Computed values

According to r2SCAN+DMFT at 600 K with a fixed double counting, paramagnetic, Fe5Co4Al (space group P4/mmm) (double counting: fixed, kelvin: 600) has a DMFT bandgap Eg in the PM phase of 0.0 eV, a largest screened local moment along one axis from paramagnetic DMFT of 2.42 Bohr magnetons and a largest DMFT instantaneous on-site magnetic moment (z component) of 2.68 Bohr magnetons. According to r2SCAN+DMFT at 600 K with a fixed double counting, paramagnetic, Mn2FeB2 (space group I-4m2) (double counting: fixed, kelvin: 600) has a DMFT bandgap Eg in the PM phase of 0.0 eV.